boron nitride (BN) (F-43m), Mg_B–Mg_B complex, defect charge -1, electron spin 1/2, point symmetry close to C_2v by r²SCAN on HSE06 geometries => integrated spin density summed over all B sites -0.03 electrons, integrated spin density summed over all Mg sites 0.03 electrons, integrated spin density summed over all N sites 1.00 electrons
bare Ir(111), band of the symmetric Pt-C stretch of CH3 bonded to Pt (one mode per cell) at the reacting site after the step Pt(MeCp)Me3 → C9H15Pt* + H* (Pt(MeCp)Me3 dissociates at a C-H bond of the ring's methyl), 1.0 nm² cell by r²SCAN+rVV10 (remark: not checked against measurements; the product may have lower forms) => surface-normal component of the infrared intensity per cell 5.6 km/mol
ditantalum silicide (Ta₂Si) (I4/mcm), self-supporting film (orientation (101), thickness 1.76 nm), 27 atomic planes, both surfaces ending in Ta 0.34 Å above the adjacent Si plane as cut, current in the [1-1-1] direction at 300 K, from atomic-sphere projections by DFT-r2SCAN => G_layer/G_total (ballistic, layer 19 from the top, Ta) 5.0 %, G_layer/G_total (ballistic, layer 20 from the top, Si) 0.2 %, G_layer/G_total (ballistic, layer 21 from the top, Ta) 4.6 %, G_layer/G_total (ballistic, layer 22 from the top, Ta) 5.2 %, G_layer/G_total (ballistic, layer 23 from the top, Si) 0.3 %, G_layer/G_total (ballistic, layer 24 from the top, Ta) 5.0 %
quartz (silicon(IV) oxide) (P3₂21), C_O–Cuᵢ complex, total magnetization (μB): 1 for q = -2, 0 for q = -3, metastable minimum for q = -2 by HISS (remark: one charge is never the lowest (negative U); an unsure charge correction) => total mass-weighted distortion ΔQ (-2/-3) 1.86 amu^½ Å, maximum ionic displacement between the -2 and -3 charge states 0.11 Å
gaseous NbF5(py), name: pentafluoro(pyridine)niobium by binary-encounter-Bethe (BEB) theory on Hartree-Fock orbitals with an ωB97M-V threshold (remark: not checked against measurements) => total cross section for ionization by electron impact at 12 eV 0.179 Å², total cross section for ionization by electron impact at 15 eV 0.849 Å², total cross section for ionization by electron impact at 20 eV 3.05 Å², total cross section for ionization by electron impact at 30 eV 8.74 Å², total cross section for ionization by electron impact at 50 eV 14.8 Å², total cross section for ionization by electron impact at 70 eV 17.1 Å²
CoH(PF₃)₄* dissociation to Co(PF₃)₄* and H* on the Co/Si-terminated CoSi(100) surface at a preadsorbed P coverage of 5.1 nm⁻², slab cell with a surface area of 1.56 nm² by RPBE//rev-vdW-DF2 (remark: it binds differently on the clean surface; the clean surface's cell may differ in width; the clean surface's value is doubtful) => TS energy shift, covered minus clean surface, gas-referenced 1.04 eV
bond-breaking step CH₃CH₂OH* → CH₃CH₂O* + H* on chlorine-precovered molybdenum (110), 8.9 Cl nm⁻², slab cell with a surface area of 1.12 nm² by RPBE//rev-vdW-DF2 (remark: not checked against measurements; the layer rearranges into a higher form than its reference, and a lower one may exist) => ΔEr (each adsorbed species calculated separately) 0.68 eV
cleavage of the Si–N bond of the silicon nitride cluster model Si(NH₂)₃-NH₂ by H₃PO₄ in aqueous solution, no explicit water beyond the model, etchant concentration 1 mol·L⁻¹, associative mechanism by ωB97M-V/C-PCM//B3LYP-D4 (remark: this method missed its lab check; the change with temperature is unreliable; ωB97M-V's Si-N barriers are far below those from measured etch rates) => base-10 logarithm of the per-bond Eyring rate in s⁻¹ at 80 °C and an etchant concentration of 1 mol L⁻¹ 9.3, base-10 logarithm of the per-bond Eyring rate in s⁻¹ at 160 °C and an etchant concentration of 1 mol L⁻¹ 9.9
amorphous oxide with a metal composition of In:Ga:Zn = 4:1:1, 19 O atoms (those within 4 Å of the defect) at an O vacancy with one H 2.6 Å away (charge -1; as H on metal; the missing O was bonded to 3 In and 1 Zn; the metals nearest to the vacant site are Ga at 1.7 Å, In at 1.7 Å, In at 2.5 Å, In at 2.9 Å and Zn at 3.2 Å) by DFT-r2SCAN (remark: not checked against measurements; a learned potential made the glass; metals trap two of the electrons, and in HSE06 such forms are almost never as stable as charge +1; without the cell's charged background, about 0.2 eV higher per unit of positive charge) => average initial-state O 1s BE shift vs. the same atoms in the defect-free cell -0.06 eV
alpha-aluminum(III) oxide (R-3c), C_Al–La_Al complex, charge -2, spin 1/2, about C1 symmetry, nucleus: La with 10 O at 2.13 to 3.09 Å and 1 C at 2.78 Å, part of the defect, 2.78 Å from the atom with the most spin by PBEsol on HSE06 geometries => net spin within the atom's Voronoi cell 0.015 electrons
rhombohedral perovskite lanthanum aluminium oxide, Ruᵢ defect, under the most favourable growth conditions for the dopant, Δμ_Ru = 0 eV relative to the elemental phase by r²SCAN with HSE06 band edges (remark: a lower state may be missing; an unsure finite-size correction; not checked against measurements) => E_f(q = +6, EF = E_VBM) -0.08 eV, E_f(q = +5, EF = E_VBM) 0.17 eV, E_f(q = +4, EF = E_VBM) 0.50 eV
α-Ga2O3 (R-3c) with Ta on 1.56% of the Ga sites (6.5×10²⁰ cm⁻³), periodic array of neutral dopants, at the undoped r2SCAN lattice, site symmetry 1, no spin-orbit coupling by TASK on r²SCAN geometries (remark: not checked against measurements; another form is close in energy, and other methods may prefer it; dopant states pin the Fermi level, so the carrier count is an estimate) => Ta character of the CBM 0.5 %, Ec(minority spin) − Ec(majority spin) 0.013 eV
wurtzite aluminium nitride, Ga_Al–V_Al complex, charge -2, spin 1/2, about Cs symmetry, nucleus: N with 3 Al at 1.79 to 1.80 Å, 3.49 Å from the atom with the most spin by PBEsol on HSE06 geometries (remark: rough, as it's sensitive to the k-mesh) => a_iso(¹⁴N) 0.52 MHz, dipolar hyperfine coupling T of ¹⁴N (A∥ = A_iso + 2T) 1.91 MHz
bilayer of GaSe-type GaInSe2 (Se-In-Ga-Se from the bottom) on GaSe-type GaInSe2 (Se-Ga-In-Se from the bottom) in AbbA CbbC stacking, site order: bottom to top, uppercase = anion by optB86b-vdW (remark: not checked against measurements) => vacuum-aligned VBM (upper-side vacuum) -5.630 eV, CBM vs. vacuum (top surface) -4.607 eV
wurtzite GaN (P63mc), interstitial Pt, charge +3, spin 1/2, about C1 symmetry, nucleus: Ga with 4 N at 1.82 to 2.09 Å and 1 Pt at 2.40 Å, 2.4 Å from the atom with the most spin by PBEsol on HSE06 geometries (remark: this charge is never the stable one) => ⁶⁹Ga quadrupole coupling constant -58.5 MHz, net spin within the atom's Voronoi cell -0.002 electrons
scandium- and vanadium-codoped HfO₂, space group Pbcn (No. 60), cation-site fractions 9.38% Sc and 9.38% V, zero external stress, random alloy modelled by one Hf₂₆Sc₃V₃O₆₄ SQS by r²SCAN+rVV10 (remark: not checked against measurements) => short lattice constant of the pseudocubic cell 4.859 Å, middle pseudocubic lattice parameter 5.157 Å, pseudocubic long-axis length 5.685 Å
reaction Ni(iPr-dad)2(g) + 10/3 (CH3)2NNH2(g) → Ni(s) + 32/3 CH3NCH2(g) + 4/3 CH4(g), iPr-dad: 1,4-diisopropyl-1,4-diazabutadiene by RPBE//rev-vdW-DF2 (remark: this method missed its lab check, putting depositions too far uphill) => ΔE_elec of reaction 2.86 eV, Gibbs reaction energy at 200 °C, all gases at 1 bar each -4.64 eV, Gibbs reaction energy at 300 °C, all gases at 1 bar each -6.00 eV, Gibbs reaction energy at 400 °C, all gases at 1 bar each -7.36 eV
Al-site-doped AlP (F-43m) with 3.8×10²⁰ Zn atoms per cm³ (1.56% of that sublattice), periodic neutral impurities, r2SCAN lattice of the undoped host, spin-orbit coupling neglected by DFT-r2SCAN (remark: not checked against measurements) => number of mobile holes per impurity atom 1
amorphous oxide with a metal composition of In:Ga:Zn = 1:3:2, In atom (bonded to 6 O; 2.78 Å from the defect) at an O vacancy (charge +2; the missing O was bonded to 1 In, 2 Ga and 1 Zn; nearest metals In at 2.1 Å, Zn at 2.3 Å, Ga at 2.4 Å, Ga at 2.4 Å and In at 2.8 Å) by DFT-r2SCAN (remark: such values missed their lab check, which had only other elements; a learned potential made the glass) => C_Q (e²qQ/h) of ¹¹⁵In 304 MHz, asymmetry parameter η of the electric field gradient tensor 0.58
P42/nmc tetragonal Hf₀.₂₅Zr₀.₇₅O₂, Y on 12.5% of cation sites, compensating O vacancies on 3.12% of O sites, zero external stress, random alloy modelled by one Zr₂₁Hf₇Y₄O₆₂ SQS by HSE06 on r²SCAN+rVV10 geometries (remark: the same calculation in r2SCAN+rVV10 missed its lab check; a more distorted form of the stress-free polar phase is lower) => ΔE relative to the polar Pca2_1 phase -40.5 meV per formula unit
clean monoclinic HfO₂(-111) surface, C atom (in C12H10Co2O6; bonded to O, C and 2 Co) of reacted dicobalt hexacarbonyl tert-butylacetylene (rearranged), adsorbate coverage of 0.76 per nm² by r²SCAN ΔSCF on r²SCAN+rVV10 geometries (remark: its lab check passed, but had no case like this; other products may be lower; less sure, as electrons probably drifted into a level that the hole pulls down) => BE(C 1s) relative to E_vac of the surface prior to adsorption (single-line experimental calibration) 291.85 eV
W monomer on Ru(0001) with a quarter of the first-layer atoms replaced by Zr by r²SCAN+rVV10 (remark: this method missed its lab check on metal adatoms; the added element's arrangement is assumed) => ΔE_ads from the free atom (negative = exothermic) -7.418 eV
the gas-phase dissociative ionization e⁻ + MgCl(NHtBu) → Mg(NHtBu)⁺ (rearranged) + Cl + 2 e⁻ by CCSD(T)//ωB97X-D3(BJ) (remark: not checked against measurements) => thermodynamic energy threshold E_thr at 0 K 11.47 eV
RuO(OH)* → RuO₂* + H* on Al/Ru-terminated RuAl(110) by harmonic transition-state theory on RPBE//rev-vdW-DF2 => log10 kf(200 °C) in s⁻¹ 5.2, log10 kf(300 °C) in s⁻¹ 6.6, log10 kf(400 °C) in s⁻¹ 7.6, log10 of the site-normalized backward rate constant in s⁻¹ at unit coverages, 300 °C 5.9
amorphous oxide with a metal composition of In:Ga:Zn = 10:1:1, O atom (bonded to 3 Ga and 1 Zn; to 2 Ga and 1 Zn without the defect; 2.70 Å from the defect) at interstitial H (charge -1; as a hydroxyl; nearest metals Zn at 2.5 Å, In at 2.6 Å, In at 2.8 Å, In at 2.9 Å and In at 3.3 Å) by DFT-r2SCAN (remark: not checked against measurements; a learned potential made the glass; it may ionize in a larger cell; metals trap two of the electrons, and in HSE06 such forms are almost never as stable as charge +1; without the cell's charged background, about 0.2 eV higher per unit of positive charge; with the core hole its sign may differ) => initial-state ΔBE(O 1s) vs. the O mean in the defect-free film -0.22 eV, change in the atom's initial-state O 1s binding energy on introducing the defect -0.52 eV
gaseous IrOF2, name: difluorooxoiridium by binary-encounter-Bethe (BEB) theory on G0W0 levels//ωB97X-D3(BJ) (remark: not checked against measurements) => kiz (Maxwellian, Te = 2 eV) 1.2e-16 m³/s, kiz (Maxwellian, Te = 3 eV) 1.1e-15 m³/s, kiz (Maxwellian, Te = 5 eV) 8.4e-15 m³/s, kiz (Maxwellian, Te = 10 eV) 5e-14 m³/s
amorphous In-Zn mixed oxide with a molar In-to-Zn ratio of 1:3, Zn atom (bonded to 4 O; 3.89 Å from the defect) at interstitial H (charge -1; as H on metal; nearest metals Zn at 1.6 Å, Zn at 1.7 Å, In at 3.0 Å, Zn at 3.0 Å and In at 3.1 Å) by DFT-r2SCAN (remark: not checked against measurements; a learned potential made the glass; the structure isn't a minimum in HSE06; usually not the lowest form at this charge; without the cell's charged background, about 0.2 eV higher per unit of positive charge; with the core hole its sign may differ) => initial-state ΔBE(Zn 1s) vs. the Zn mean in the defect-free film -0.23 eV, change in the atom's initial-state Zn 1s binding energy on introducing the defect -0.13 eV
clean β-Si₃N₄(0001) slab, O atom (in C3H7O; bonded to C, and to Si of the surface) of reacted iPrOH (split into C3H7O (on Si) and H (on N)), adsorbate coverage of 0.67 per nm² by PBEsol ΔSCF on r²SCAN+rVV10 geometries (remark: its lab check passed, but had no case like this; the surface is metastable, as it has a lower form; other products may be lower) => BE(O 1s) relative to E_vac of the surface prior to adsorption (single-line experimental calibration) 537.10 eV
B/P co-doped amorphous silica (3 B and 2 P per 14 Si, Si₂₈B₆P₄O₇₅ supercell), reaction P-O + H2S → P-SH + H-O of one molecule with one P-O bond, in the reaction product of one representative 1.59 Å bond between the attacked P, bound to 4 O, and the leaving O, bridging 1 P and 1 Si at 129° by r²SCAN+rVV10 (remark: the glass is a bond-switching model) => d(P–O) between the attacked and leaving atoms 3.53 Å, d(P–S) between the attacked atom and the S from the molecule 2.06 Å, distance between the S of the molecule and the transferred H 5.19 Å, r(leaving O···transferred H) 0.97 Å
zinc-blende gallium monoarsenide (F-43m), Se_As–V_Ga complex, charge -1, spin 1/2, about Cs symmetry, nucleus: As with 4 Ga at 2.45 to 2.47 Å, 4.15 Å from the atom with the most spin, mean of 2 alike by DFT-HSE06 (remark: probably depends on the cell's size) => net spin within the atom's Voronoi cell 0.024 electrons, s-projected spin magnetization within the atom's PAW sphere 0.001 electrons, p-projected spin magnetization within the atom's PAW sphere 0.015 electrons
Cu (Fm-3m), free-standing 1.14 nm thick (110) film, 9 atomic layers, with 5.5 H atoms/nm² adsorbed in an ordered layer on the top face by RPBE on rescaled r²SCAN geometries (remark: not checked against measurements) => energy of adsorption per hydrogen atom from 1/2 H₂, negative when bound, neglecting zero-point vibrations 0.03 eV
alpha-tin(II) oxide (P4/nmm), N_O–Hᵢ complex, charge 0, C1 but nearly Cs symmetry, local vibrational mode: the 3rd highest of 4, a bend or wag of H across its bond to N by DFT-r2SCAN => deuterium isotopic shift Δν in the harmonic approximation (D substituted for the defect H) -64.3 cm⁻¹, harmonic isotopic frequency ratio ω_H/ωD (D substituted for the H atom of the defect) 1.110, isotopic shift in harmonic frequency on replacing the defect's ¹⁴N with ¹⁵N -9.2 cm⁻¹